Q: What does LDA give for a (101)-oriented Hg2S4Si surface (I-42m) (5.0 Å thick)?
A: The ionization potential is 6.34 eV.

Q: What does LDA give for a neutral sulfur vacancy defect (v_S) (next to 1 Ag and 3 Ni) in AgNi6S8 (R-3) (supercell of 30 atoms)?
A: The density of states within about 0.4 eV of the Fermi level is 0.611 states/eV per atom.

Task: estimate the HSE result for NbRb6Se6TaTe2 (Cm).
Answer: theoretical band gap 2.54 eV

Q: What does RS-DDH give for cubic Y2O3 (Ia-3)?
A: The theoretical widest gap near the Fermi level is 6.539 eV and the theoretical gap between filled and empty levels is 6.539 eV.
Experiment gives it a band gap of 5.6 eV (approximate value).

Q: What does r²SCAN give for a neutral aluminum vacancy defect (v_Al) (site 3 of 3) in Al3N7Sc4 (Cm) (supercell of 42 atoms)?
A: The mean outward shift of the defect site's first shell of neighbours is 0.179 Å and the largest shift of a host atom is 0.242 Å.

Q: What does MACE-MPA-0 (machine-learned potential) give for Ir3RhRu2Zr2 (Fmmm)?
A: The bulk modulus is 238 GPa.

Q: What does r²SCAN give for FePd6Cu2 (Fmmm)?
A: The net moment is 0.53 μB per atom.

Q: What does r²SCAN give for ordered Mg0.75Hg0.25Te (P-43m)?
A: The theoretical widest gap near the Fermi level is 1.558 eV and the theoretical gap between filled and empty levels is 1.558 eV.

Task: estimate the GGA-PBEsol result for a thin (10-11)-oriented layer of Ga8MgPd6 (roughly 12 angstroms thick, using the ordered phase's crystallographic axes).
Answer: density of states within about 0.2 eV of the Fermi level 0.305 states/eV per atom

Task: estimate the r²SCAN result for antiperovskite Co3CuN.
Answer: lattice constant a 3.725 Å

Task: estimate the GGA-PBEsol result for OsRh4 (C2/m).
Answer: elastic Debye temperature 497.8 K

Task: estimate the r²SCAN result for hafnium at the molybdenum position (Hf_Mo) in molybdenum monophosphide (P3m1) (on 1 of 18 sublattice sites).
Answer: substitution energy -0.71 eV

Q: What does r²SCAN give for silicon at the bismuth position (Si_Bi) in BaBi3 (Pm-3m) (on 1 of 24 sublattice sites) (remark: doubtful: the cell's symmetry or starting geometry may have kept it from a lower structure)?
A: The substitution energy is 1.60 eV.

Task: estimate the r²SCAN result for GaS8Ti2V2 (Imm2).
Answer: net moment 0.38 μB per atom

Task: estimate the HSE result for a (110)-oriented AlAu2Ti surface (Fm-3m) (11.3 Å thick).
Answer: work function 4.67 eV

Task: estimate the HSE result for a (10-10)-oriented PoY surface (Fm-3m) (7.6 Å thick).
Answer: theoretical band gap 0.00 eV

Q: What does r²SCAN give for Mo substituting for P in Cu3PSe4 (I-42m) (1 in 5)?
A: The substitution energy is -0.50 eV.

Q: What does HSE give for CaLa2Cu2O6 (I4/mmm)?
A: The theoretical band gap is 0.00 eV.

Q: What does AM05 give for Ca substituting for Pt in Pt2Si (I4/mmm) (1 in 16)?
A: The density of states within about 0.4 eV of the Fermi level is 0.434 states/eV per atom.

Q: What does GGA-PBEsol give for Cd2MgSe5Zn2 (R3m)?
A: The mean electron mass is 0.09 electron masses.

Task: estimate the GGA-PBEsol result for a (010)-oriented trivanadium tetrasulfide surface (C2/m) (4.8 Å thick) (remark: not the ground state).
Answer: net moment 0.20 μB per atom

Task: estimate the optPBE-vdW result for antimony at the lead position (Sb_Pb) (site 3 of 5) in CdPb5Se3Te3 (Pmm2) (on 1 of 10 sublattice sites) (remark: doubtful: it includes the strain energy of another functional's geometry).
Answer: substitution energy 1.15 eV

Task: estimate the HSE result for a (100)-oriented Ba2Bi2Zn surface (Cmc21) (7.3 Å thick).
Answer: electron affinity 2.78 eV

Task: estimate the HSEsol result for a (11-20)-oriented CdPb2STe2 surface (P-3m1) (4.3 Å thick).
Answer: theoretical band gap 1.77 eV